- bare tetragonal W2N(001), β-Mo2N-type, HfCl4 adsorbed, in-plane cell area 1.46 nm²: r2SCAN+rVV10 (remark: the slab has a lower form) shortest distance from the molecule's Cl to the surface's W 2.51 Å, elongation of the molecule's most stretched Hf-Cl bond on adsorption 9 %, net Bader charge of the adsorbed molecule -0.80 e
- W(110), with half a layer of O in threefold hollows (2×1), MoCl5 adsorbed, 1.13 nm² cell: r2SCAN+rVV10 shortest distance from the molecule's Cl to the surface's W 2.52 Å, elongation of the molecule's most stretched Mo-Cl bond on adsorption 20 %, net Bader charge of the adsorbed molecule -0.66 e